{"formula": "BiSbO₃", "sg": "No. 9", "xc": "r2SCAN+rVV10", "total magnetic moment per atom [μ_B/atom]": 0.0}
{"formula": "K₂AlF₅", "sg": "No. 123", "xc": "r2SCAN+rVV10", "computed direct band gap [eV]": 7.41}